First-principles data

Q: What does DFT (PBEsol) give for the band of the Si-O stretch of OH bonded to Si (mixed with the bend of OH bonded to Si; motion of the slab's own bonds; 3 modes per cell) at the reacting site before the step O-H* + SiPh(OMe)3 → O-SiPh(OMe)2* + MeOH on α-cristobalite SiO2(101) surface with 4.9 single silanol groups per nm² (computational cell 1.6 nm² in area) (remark: not checked against measurements)?
A: The IR intensity per cell from the dynamic dipole normal to the surface is 220 km/mol.

Q: What does r2SCAN+rVV10 give for the band of the Si-H stretch of SiH bonded to three Si (2 modes per cell) at the reacting site after the step Si-H* + RuCp2 → Si-Ru(C5H5)* + CpH on H-passivated Si(100)-2×1 surface made up of H–Si–Si–H dimers (computational cell 1.2 nm² in area) (remark: not checked against measurements; this method's intensities are noisy on Si and Ge, and weak ones by twofold or more; the product may have lower forms)?
A: The IR intensity per cell from the dynamic dipole normal to the surface is 27 km/mol.